Computed values

1. α-cristobalite SiO2(101) with 4.9 single silanols per nm², band of the O-H stretch of weakly hydrogen-bonded OH bonded to Si (the lower in wavenumber of 2 such; one mode per cell) at the reacting site before the step In-O-H* + HfCl4 → In-O-HfCl3* + HCl (earlier: InMe3 binds at O-H and loses Me as CH4, then H2O replaces the grafted group's Me with OH, releasing CH4 (twice)), 1.6 nm² cell: r2SCAN+rVV10 (remark: such values missed their lab check in r2SCAN+rVV10) band position (harmonic approximation) 3715 cm⁻¹, harmonic vibrational frequency upon H-to-D isotopic substitution 2705 cm⁻¹
2. bare Mo(110), band of the skeletal bend at N bonded to two C and two Mo (mixed with the rock of CH3 bonded to N; symmetric Mo-N stretch of N bonded to two C and two Mo; one mode per cell) at the reacting site before the step NMe2* → MeN=CH2* + H* (earlier: NMe2 is adsorbed alone), 1.1 nm² cell: r2SCAN+rVV10 (remark: such values missed their lab check in r2SCAN+rVV10) band position (harmonic approximation) 514 cm⁻¹, harmonic vibrational frequency upon H-to-D isotopic substitution 439 cm⁻¹
3. OH-terminated 4H-SiC(0001) (one OH per surface Si atom), band of the Si-O stretch of OH bonded to Si (the lower in wavenumber of 2 such; 3 modes per cell) at the reacting site after the step O-H* + Hf(NMe2)4 → O-Hf(NMe2)3* + HNMe2, 1.0 nm² cell: rev-vdW-DF2 (remark: an idealized termination; the product may have lower forms) intensity-weighted ⟨ν̃_harm⟩ 834 cm⁻¹
4. hydroxylated α-Al2O3(0001), with 15.3 bridging OH per nm², band of the bend of OH bonded to two Al (mixed with the bend of OH bonded to two Al and Hf; the 3rd highest in wavenumber of 3 such; one mode per cell) at the reacting site before the step O-H* + (O)2HfCl2* → (O)3HfCl* + HCl (earlier: HfCl4 binds at O-H and loses Cl as HCl, then the grafted group loses Cl as HCl to another O-H), 1.4 nm² cell: r2SCAN+rVV10 (remark: such values missed their lab check in r2SCAN+rVV10) band position (harmonic approximation) 833 cm⁻¹, harmonic vibrational frequency upon H-to-D isotopic substitution 626 cm⁻¹
5. bare (111)-oriented Ir, band of the bend of IrH bonded to 9 Ir and Si (mixed with the Si-Cl stretch of Cl bonded to Ir and Si; the lower in wavenumber of 2 such; one mode per cell) at the reacting site before the step SiH2Cl* → SiH2* + Cl* (earlier: SiH2Cl2 dissociates at its bond to Cl), 1.0 nm² cell: PBEsol (remark: such values missed their lab check in r2SCAN+rVV10; one H had left the Si atom beforehand, which the equation doesn't show) band position (harmonic approximation) 332 cm⁻¹
6. β-Si3N4(0001) with 6.0 NH2 and 6.0 NH per nm², band of the symmetric Si-N stretch of NH bonded to two Si (mixed with the rock of SiH3 bonded to N; skeletal bend at SiH3 bonded to N; one mode per cell) at the reacting site after the step N-H* + SiH3(NiPr2) → N-SiH3* + HNiPr2, 1.5 nm² cell: rev-vdW-DF2 (remark: such values missed their lab check in r2SCAN+rVV10; the product may have lower forms) band position (harmonic approximation) 784 cm⁻¹
7. bare (0001)-oriented Ru, band of the skeletal bend at Si bonded to three C and three Ru (mixed with the symmetric Ru-Si stretch of Si bonded to three C and three Ru; Ru-C stretch of CH3 bonded to Ru and Si; one mode per cell) at the reacting site before the step SiMe3* → SiMe2* + Me* (earlier: SiMe3(NMe2) dissociates at its bond to NMe2), 1.0 nm² cell: r2SCAN+rVV10 (remark: such values missed their lab check in r2SCAN+rVV10) band position (harmonic approximation) 335 cm⁻¹, harmonic vibrational frequency upon H-to-D isotopic substitution 296 cm⁻¹
8. hydroxylated monoclinic ZrO2(001) slab carrying 7.5 bridging OH groups per square nanometer, band of the symmetric Si-C stretch of CH3 bonded to Si (one mode per cell) at the reacting site after the step O-H* + SiMe3(NMe2) → O-SiMe3* + HNMe2, 1.1 nm² cell: PBEsol (remark: such values missed their lab check in r2SCAN+rVV10; the product may have lower forms) band position (harmonic approximation) 609 cm⁻¹
9. GaN, gallium-site aluminum paired with a native nitrogen interstitial, charge +3, C3v symmetry, local vibrational mode: the 2nd highest of 6, 2-fold degenerate: PBEsol at r2SCAN's lattice (remark: may lie within the host's longitudinal optical band) vibrational wavenumber in the harmonic approximation using a cell with 72 sites and a single k point 756 cm⁻¹
10. polar orthorhombic HfO2 [Pca21], hafnium-site silicon paired with a native oxygen interstitial, charge -2, at a 3-fold site of O, C1 symmetry, local vibrational mode: the 2nd highest of 3 found about its light atoms, mostly of atoms other than the defect's Si and O: r2SCAN (remark: its lab check passed, but had no case like this; may lie within the host's longitudinal optical band) harmonic wavenumber ν̃ 833 cm⁻¹, harmonic frequency with the defect's ²⁸Si replaced by ³⁰Si 832 cm⁻¹, harmonic vibrational frequency with ¹⁸O substituted for ¹⁶O at the defect O atom 830 cm⁻¹
11. clean Si0.25Ge0.75(001) (2 × 1), band of the rock of AsH2 bonded to Si (one mode per cell) at the reacting site after the step AsH3(g) → AsH2* + H* (at the two atoms of one dimer (bare Si and bare Si)), 2.5 nm² cell: PBEsol (remark: the product may have lower forms) band position (harmonic approximation) 598 cm⁻¹
12. 2H-WSe2, selenium-site oxygen paired with selenium-site oxygen, 2H polytype, at the measured lattice, charge 0, D3h symmetry, local vibrational mode: the 2nd highest of 4, shared by the defect's O and O: r2SCAN harmonic wavenumber ν̃ 500 cm⁻¹, harmonic mode frequency ω (¹⁸O/¹⁸O defect instead of ¹⁶O/¹⁶O) 474 cm⁻¹
13. (111) face of silicon with one OH grafted onto each outermost silicon atom, band of the Hf-Cl stretch of Cl bonded to Hf (mixed with the motion of the slab's own bonds; 2 modes per cell) at the reacting site after the step O-H* + HfCl4 → O-HfCl3* + HCl, 1.2 nm² cell: rev-vdW-DF2 (remark: an idealized termination; the product may have lower forms; less sure, as it couples to atoms that were held) intensity-weighted ⟨ν̃_harm⟩ 346 cm⁻¹
14. Ge, aluminum substitutional paired with interstitial hydrogen, at the measured lattice, charge 0, Cs symmetry, local vibrational mode: the 3rd highest of 5: r2SCAN (remark: the cell may be too small) harmonic wavenumber ν̃ 409 cm⁻¹, vibrational wavenumber in the harmonic approximation using a cell with 64 sites and a single k point 412 cm⁻¹, harmonic LVM frequency ω after D-for-H substitution at the defect 407 cm⁻¹
15. ZnO, zinc-site aluminum paired with zinc-site copper, charge 0, C1 symmetry, local vibrational mode: the 2nd highest of 7, mainly a stretch of O-Al: PBEsol at r2SCAN's lattice (remark: its lab check passed, but had no case like this; the structure may be metastable in r2SCAN) harmonic wavenumber ν̃ 658 cm⁻¹
16. pristine AlN(10-10), band of the antisymmetric C-H stretch of CH3 bonded to N (mixed with the C-H stretch of CH3 bonded to N; the 2nd highest in wavenumber of 3 such; 7 modes per cell) at the reacting site after the step Hf(NMe2)4 → Hf(NMe2)3* + NMe2*, 0.9 nm² cell: rev-vdW-DF2 (remark: the product may have lower forms) intensity-weighted ⟨ν̃_harm⟩ 2914 cm⁻¹